Computed values

When monoclinic calcium hafnium tin nitride (Ca<sub>2</sub>HfSnN<sub>4</sub>) in P2/m is calculated with r²SCAN, the Ca phonon band center is 243 cm⁻¹, the Hf phonon band center is 134 cm⁻¹, the Sn phonon band center is 168 cm⁻¹ and the N phonon band center is 453 cm⁻¹.

We ran HSE06 + SOC on p-type conduction in tetragonal magnesium mercury cadmium selenide (MgHgCd<sub>2</sub>Se<sub>4</sub>) in I-42m and found that its thermoelectric power (TEP) at 300 K with doping of 1e+18 per cubic centimetre is 518 μV K⁻¹, its thermoelectric power (TEP) at 300 K with doping of 1e+19 per cubic centimetre is 322 μV K⁻¹, its thermoelectric power (TEP) at 300 K with doping of 1e+20 per cubic centimetre is 146 μV K⁻¹ and its thermoelectric power (TEP) at 300 K with doping of 1e+21 per cubic centimetre is 49 μV K⁻¹.